Calculated properties

Compound & Symmetry & System & Theory & Remark & Result \\
\hline
InGa3C3 (11-20) surface & P-6m2 & 8.6 Å film & PBEsol & - & density of states within about 0.2 eV of the Fermi energy 0.282 states/eV per atom \\
IrPt & R-3m & V_Ir^{×} center, 32-atom cell & optB88-vdW & - & density of states within about 0.4 eV of the Fermi energy 1.276 states/eV per atom \\
ordered YSc1.5In0.5N3 & Cm & In_Y^{×} center (site 1 of 2), 24-atom cell, from the pure elements & PBEsol & - & defect formation enthalpy ΔHf 4.07 eV \\
ordered W0.25Mo0.75S2 & Pmm2 & Fe_Mo center (site 3 of 3), 1 in 6 & PBE+D3(BJ) & - & substitution energy 2.84 eV \\
ordered BaHf0.5Zr0.5O3 & P4/mmm & Ta_Hf center, 1 in 4 & PBE & - & lattice parameter along the a axis 4.207 Å; lattice parameter c 8.431 Å; average distance from the dopant site to its 6 nearest neighbors 2.045 Å; relative variation of the volume per atom -0.615 % \\
TaNb2C3 & P-3m1 & Pb substituting for Nb, 1 in 8 & optB88-vdW & - & density of states within about 0.4 eV of the Fermi energy 0.353 states/eV per atom \\
ordered Mg0.25Cd0.25Zn0.5Se0.5S0.5 & Cm & - & PET-OMat-S (machine-learned potential) & - & modulus of rigidity (Hill average) 21.93 GPa; E_Hill 58.02 GPa; maximum phonon frequency at Γ (simulation cell) 335.8 cm^-1; mixing energy relative to MgCdZn2Se4 and MgCdZn2S4 in the Cm structure -0.422 meV atom⁻¹ \\
ordered Mg0.5Cd0.25Zn0.25S & R3m & Cl_S center (next to 3 Mg and 1 Zn), 1 in 16 & PET-OMat-S (machine-learned potential) & - & substitution energy 0.18 eV \\
PtNiAl3 & P3m1 & - & PBE & - & lattice parameter along the a axis 4.147 Å; lattice parameter c 5.087 Å; D_calc 7.337 g/cm³; ⟨dNN⟩ 2.490 Å; min. internuclear distance 2.461 Å \\
SrCeO3 (11-20) surface & P3m1 & 5.8 Å film & PBE & - & ionization energy 4.23 eV \\
ordered Cd0.5Zn0.5S0.5Se0.5 & P3m1 & Sb_Cd center, 11.1% Sb & PBE & - & lattice parameter along the a axis 4.066 Å; lattice parameter c 6.987 Å; average distance from the dopant site to its 4 nearest neighbors 2.757 Å; relative variation of the volume per atom 1.174 % \\
HfGeSi2N4O2 & P1 & - & PBEsol & doubtful & electron band mass 0.51 mₑ \\
θ-TaN & P-6m2 & V_N^{×} center, 36-atom cell, N-rich & PBEsol & - & defect formation enthalpy ΔHf 5.22 eV \\
AlGaNP & Pm & C_N center (site 3 of 6), 16.7% C & PBE & - & lattice parameter along the a axis 6.050 Å; lattice constant b 3.481 Å; lattice parameter c 17.90 Å; average distance from the dopant site to its 4 nearest neighbors 2.019 Å; relative variation of the volume per atom -0.181 % \\
Ba2Pd7Hg3O14 & C2/m & Pt_Pd center (site 4 of 4), 1 in 7 & r2SCAN & - & density of states within about 0.4 eV of the Fermi energy 0.175 states/eV per atom \\
HfN & P63/mmc & V_N^{×} center, under +1% of biaxial strain in the (0001) plane, 36-atom cell, Hf-rich & PBEsol & - & defect formation enthalpy ΔHf -0.19 eV \\
ordered Hf0.25Zr0.5Ti0.25Si & Pm & V_Zr^{×} center (site 1 of 2), 32-atom cell & r2SCAN & - & mean radial displacement of the defect's first coordination shell (positive outward) -0.085 Å; maximum host-atom displacement 0.129 Å \\
ordered In0.75Ga0.25Se & P1 & - & PBE+D3(BJ) & - & volume 25.0 Å^3/atom \\
Ti4Nb3Al9 & P4/mmm & neutral Al-on-Ti antisite (site 3 of 3), 32-atom cell, from the pure elements & PET-OMAD-S (machine-learned potential) & - & defect formation enthalpy ΔHf 0.64 eV \\
GaAl3N4 & Cm & (010) surface, 4.7 Å film & MACE-MPA-0 (machine-learned potential) & - & surface energy σ 2.06 J/m^2 \\
TaWMo (11-20) surface & P3m1 & 9.1 Å film & PBE & - & work function φ 4.59 eV \\
HfTiN2 & P4/mmm & (110) surface, 8.7 Å film & LDA & - & density of states within about 0.2 eV of the Fermi energy 0.445 states/eV per atom \\
MgCd2Zn3O6 & P3m1 & - & PBE & - & second-order elastic constant C13 83.22 GPa; second-order elastic constant C33 188.3 GPa; second-order elastic constant C44 25.66 GPa \\
2H-TaS2 & - & As_S center, 1 in 16 & rev-vdW-DF2 & - & density of states within about 0.4 eV of the Fermi energy 0.647 states/eV per atom \\
fcc Cu (001) surface & - & 14.3 Å film & r²SCAN+rVV10 & - & density of states within about 0.2 eV of the Fermi energy 0.304 states/eV per atom \\
NiCuIn & P3m1 & (11-20) surface, 4.3 Å film & PBE & - & work function φ 4.39 eV \\
MgCdZn2O4 & Amm2 & - & HSEsol & - & calculated lowest direct bandgap 2.185 eV \\
CsCl-type IrGa & - & C_i^{×} center, 32-atom cell, Ir-rich & PBEsol & doubtful & defect formation enthalpy ΔHf 4.51 eV \\
AlIn2Ga2P3As2 & Cm & - & B3LYP & - & calculated E_gap 1.67 eV \\
TiW2NbO8 & Pmmm & - & PBEsol & - & volume 11.0 Å^3/atom \\
ordered PbGe0.5Si1.5N4 & Pm & - & PBE & - & D_calc 6.126 g/cm³; ⟨dNN⟩ 1.820 Å; lattice parameter along the a axis 8.083 Å; lattice constant b 3.145 Å; lattice parameter c 8.147 Å; angle β between the conventional lattice vectors a and c 116.6 degrees \\
Ag6InSn & P4/mmm & Al_Sn center, 1 in 4 & PBEsol & doubtful: it includes the strain energy of another functional's geometry & substitution energy -0.16 eV \\